crystal & system & functional & work function with the adsorbate [eV] \\
\hline
O-precovered Ru(0001) (0.25 ML, hcp sites, 2×2) & intact adsorbed EtSH, at a coverage of 0.99/nm² & r2SCAN on r2SCAN+rVV10 geometries & 4.30 \\